Calculated properties

Ag₃Zn₃Al₂(010) surface [#12] (film thickness 6.9 Å) was studied in DFT-HSE06, where its theoretical bandgap equals 0.0 eV.

Within DFT-r2SCAN, a Si substitutional on C (Si_C) in monoclinic Ag₂CO₃ (substituted fraction x = 1/6) is found to have a lattice parameter a of 3.172 Å, a cell parameter along the b axis of 9.814 Å, a c of 4.905 Å, a mean distance between the dopant and its 3 nearest neighbours of 1.608 Å and a volumetric strain based on volume per atom of 1.581 %.

Pb substituting for Ge (site 2 of 3) in SnGe6Si [I-4] (1 in 24) was studied in DFT (LDA) (remark: doubtful: it includes the strain energy of another functional's geometry), where its energy of substitution equals 0.7 eV.

A neutral Pd interstitial in PtPd3In4 [R3] (32-atom cell, from the pure elements) was studied in DFT-r2SCAN, where its formation enthalpy equals 2.1 eV.

The (010) surface of W2MoVO8 [Cmmm] (10.2 Å film) was studied in DFT-PBEsol (remark: doubtful), where its specific surface energy equals 1.3 J/m2.

WTi₂VC₄(112̄0) surface [#160] (film thickness 7.5 Å) was studied in DFT-r2SCAN, where its specific surface energy equals 3.3 J/m2.

FeNi₅(101) surface [#123] (film thickness 11.9 Å) was studied in DFT-HSE06, where its theoretical bandgap equals 0.0 eV.

Within HISS, Mg2MnGaN4 [Pmn21] (remark: doubtful) is found to have a harmonic mean of the directional hole effective masses of 1.266 m₀.